Ga5C3N (space group No. 186), on the lattice of Al5C3N / evGW0@r²SCAN / calculated band gap: 1.62 eV
Ta3NbW2Mo2 (space group I4mm) / HSE06 hybrid DFT / volume: 16.6 Å³ per atom
MgRaAsH (space group No. 156) / r²SCAN+SOC / mean electron effective mass: 0.33 electron masses
Ge7Si3 (space group R3m), +1.6% biaxial strain in the (11-20) plane / Tersoff (force field) / energy relative to the unstrained cell: 6.215 meV/atom / mean in-plane stress, positive in tension: 2.780 GPa
Ta2Nb3WC4 (space group Pm) / PET-MAD-S 1.6 (machine-learned potential) / shear modulus (Hill average): 126.8 GPa / Young's modulus (Hill average): 323.7 GPa / highest zone-centre vibration of the computed cell: 637.8 cm⁻¹ / energy of mixing from TaNb2C2 and TaW2C2 in the R-3m structure: -5.191 meV/atom / Poisson's ratio (Hill average): 0.277 / longitudinal speed of sound in a polycrystal: 5.983 km/s
ordered ZrPTe0.5Se0.5 (space group No. 44) / PET-OMat-S (machine-learned potential) / lowest optical phonon at the zone centre (negative if imaginary): 101.3 cm⁻¹
Laves phase Bi2Rb, on the lattice of CsBi2 / r2SCAN meta-GGA / calculated band gap: 0.00 eV [lab value: unstrained Bi2Rb (Fd-3m): band gap = 0 eV (a metal, no gap)]
ordered CuBS0.5TeSe0.5 (space group No. 5) / revTPSS / calculated band gap: 0.86 eV
SrPdMnSi2 (space group F222) / r2SCAN meta-GGA / net magnetic moment: 0.71 μB per atom
CrMo2NbO6 (space group No. 146) / MS1 / density of states within about 0.2 eV of the Fermi level: 0.790 states/eV per atom / spin polarisation near the Fermi level: 7.51 % / largest spin moment on one atom: 2.526 μB
Be4S3O (space group No. 215) / r2SCAN meta-GGA / volume: 12.2 Å³ per atom
ordered CdSi0.5Ge0.5PBi (space group No. 5) / DFT-LDA / shear modulus (Hill average): 23.85 GPa / Young's modulus (Hill average): 62.72 GPa / highest zone-centre vibration of the computed cell: 415.2 cm⁻¹ / energy of mixing from CdGePBi and CdSiPBi in the I212121 structure: -0.901 meV/atom / Poisson's ratio (Hill average): 0.315 / longitudinal speed of sound in a polycrystal: 3.712 km/s
Al6WNbTi4 (space group No. 12) / PET-OMat-S (machine-learned potential) / formation energy: -0.34 eV per atom
FeBa2O2F2 (space group No. 139), on the lattice of Sr2FeO2F2 / r²SCAN-L / net magnetic moment: 0.51 μB per atom
BiPO2F6 (space group P-1), on the lattice of SbPO2F6 / HSE06+D3(BJ) (remark: without LO-TO splitting) / highest zone-center phonon frequency: 1218 cm⁻¹
AlIn2Ir2 (space group No. 12) / HSE12s+SOC / calculated band gap: 0.00 eV
C3Si (space group No. 51) / r2SCAN meta-GGA / formation energy: 0.40 eV per atom
Sn3Se4Te2 (space group No. 164), -0.8% uniaxial strain along [11-20] / r²SCAN+D3(BJ) / volume: 28.2 Å³ per atom
GaCuNiRu (space group No. 216) / optB88-vdW (remark: without LO-TO splitting) / highest zone-center phonon frequency: 237 cm⁻¹
Ga4AlSb5 (space group Imm2), +2.25% shear strain between [001] and [010] / B3PW91 / calculated band gap: 1.02 eV [lab value: Al0.2Ga0.8Sb (alloy, F-43m): band gap = 0.94 eV (300 K, cast ingot, p-type 8.6e17 to 2.8e18 cm-3, optical)]
ThTeF2 (space group No. 59), -2.4% uniaxial strain along [001], other dimensions held / DFT (PBEsol) / energy relative to the unstrained cell: 4.554 meV/atom / uniaxial stress, positive in tension: -3.270 GPa
BiAgO3 (space group No. 12) / DFT (PBEsol) / formation energy: -0.60 eV per atom
ordered PtSe0.5S0.5 (space group No. 69), -2.25% uniaxial strain along [100] / HSE06 hybrid DFT / lattice constant a: 7.027 Å / lattice constant b: 7.198 Å / lattice constant c: 12.55 Å / density: 10.49 g/cm³ / mean distance to the nearest neighbour: 2.357 Å / shortest distance from S to its first shell of neighbours: 2.336 Å
Sn2Ag2Ba (space group No. 139), -1.5% biaxial strain in the (100) plane / DFT (PBEsol) / density of states within about 0.2 eV of the Fermi level: 0.364 states/eV per atom / energy relative to the unstrained cell: 4.537 meV/atom / mean in-plane stress, positive in tension: -1.892 GPa